DFT results

crystal & symmetry & system & method & remark & result \\
\hline
reaction RuF₃Cl(g) + e⁻ → RuF₂Cl⁺(g) + F(g) + 2e⁻ & - & - & r²SCAN-D4//ωB97X-D3(BJ) & not checked against measurements; a ground state's spin is unsure & 0 K thermochemical threshold energy 13.53 eV \\
RhTe2 & Pa-3 & r2SCAN structure & HSE06 + Boltzmann transport with a constant mean free path & the same calculation in r2SCAN missed its lab check & apparent carrier concentration from the magnitude of the mean Hall coefficient at 295 K 3.60 ×10²² cm⁻³; Hall mobility at 295 K divided by the mean free path in nm 1.13 cm²/(V s) \\
SiO$_{2}$(101) (α-cristobalite, single SiOH: 4.9 nm⁻²) & - & C atom (in C8H21HfN2O; bonded to 3 H and C; one of 4 alike) of the adsorbed product of the step O-Hf(NEt2)3* + H2O → O-Hf(NEt2)2(OH)* + HNEt2 (earlier: Hf(NEt2)4 binds at O-H and loses NEt2 as HNEt2), adsorbed at an areal density of 0.61/nm² & PBEsol ΔSCF on r²SCAN+rVV10 geometries & not checked against measurements; the product may have lower forms & core-level C 1s binding-energy shift (relative to C bonded to 3 H and C in gaseous Hf(NEt2)4) 0.00 eV \\
pristine TiN(100) & - & reaction [C4H10N]* + Ru(tmm)(CO)3 → [C4H10N]Ru(tmm)(CO)2* + CO (Ru(tmm)(CO)3 = tricarbonyl(trimethylenemethane)ruthenium) at a full inhibitor layer of butylamine (bound by BuNH2 → C4H10N* + ½ H2; 5.6 per nm²), lateral cell area: 1.78 nm² & optB88-vdW//r²SCAN+rVV10 & not checked against measurements; from a constrained structure, not a true saddle & saddle-point energy relative to the isolated reactants 3.51 eV \\
rhombohedral YOF & R-3m & B on F's site & r2SCAN meta-GGA & - & Bader charge of the B atom in charge state +4 2.38 e; Bader charge of the B atom in charge state +2 0.98 e; Bader charge of the B atom in charge state +1 0.27 e; Bader charge of the B atom in charge state 0 -0.28 e; Bader charge of the B atom in charge state -2 -1.50 e; Bader charge of the B atom in charge state -3 -1.83 e \\
SiCl$_{2}$I$_{2}$(ads) → SiCl$_{2}$I(ads) + I(ads) on Si-terminated C54-phase TiSi$_{2}$(111) & - & - & RPBE//rev-vdW-DF2 & the reactant is unbound in this method, so this means little & reaction barrier measured from the adsorbed reactant 0.25 eV \\
the reaction CH3NH* → CH2NH* + H* on Al/Sc-terminated Al3Sc(111) & - & - & harmonic transition-state theory on RPBE//rev-vdW-DF2 & - & base-10 logarithm of the forward reaction rate constant in s⁻¹ at 200 °C 2.7; base-10 logarithm of the forward reaction rate constant in s⁻¹ at 300 °C 4.5; base-10 logarithm of the forward reaction rate constant in s⁻¹ at 400 °C 5.7; log10(k$_{rev}$/s⁻¹) at 300 °C, per site at unit coverages 4.9 \\
gas-phase dissociative electron attachment e⁻ + AlHMe2 → AlMe2⁻ + H & - & - & B2GP-PLYP-D3(BJ)//ωB97X-D3(BJ) & not checked against measurements & 0 K thermochemical threshold energy 2.73 eV \\
the product complex of the gas-phase reaction WF6 + Si(NH2)4 → W(NH2)F5 + SiF(NH2)3 & - & singlet; second reactant: a molecular model of an amino group; surface modeled: silicon nitride & PW6B95-D3(BJ)//ωB97X-D3(BJ) & not checked against measurements & enthalpy relative to the separated reactants at 298 K -87.6 kJ/mol \\
a-InGaZnO$_{4}$ (6.9 OH/nm²) & - & reaction O-[C3H9Si]* + MoO2Cl2 → O-MoO2Cl* + [C3H9Si]Cl at a full inhibitor layer of (dimethylamino)trimethylsilane (bound by SiMe3(NMe2) + H* → SiC3H9* + C2H7N; 3.4 per nm²), less one molecule per cell,, 1.16 nm² supercell, gas pressure 10 Pa & transition-state theory on optB88-vdW//r²SCAN+rVV10 & not checked against measurements; an unconfirmed saddle; one patch of a glass that a learned potential made; other bonds change too; the slab has a lower form; with estimated vibrations & log10 of the rate constant from the adsorbed state in s⁻¹ at 400 °C -1.2 \\
cubic nickel monoaluminide (NiAl) & Pm$\bar{3}$m, cubic & Zr diffusion by exchange with a vacancy, substitutional on the Al site, paired with V_Al & PBEsol on r²SCAN geometries & not checked against measurements; an upper bound; activation energies built on it missed their lab check & 3D migration barrier 2.19 eV; highest saddle-point energy for solute jumps, relative to the most stable solute–vacancy pair 1.14 eV \\
a-Ga-Zn-O (cation ratio Ga:Zn = 1:1) & - & Zn atom (bonded to 4 O; 3.30 Å from the defect) at interstitial H (charge -1; as H on metal; nearest metals Zn at 1.7 Å, Zn at 1.9 Å, Ga at 2.4 Å, Ga at 3.2 Å and Zn at 3.3 Å) & r2SCAN meta-GGA & such values missed their lab check; a learned potential made the glass; usually not the lowest form at this charge; the sign means little, as η is near 1 & C_Q(⁶⁷Zn) -21.9 MHz; EFG asymmetry parameter η 0.96 \\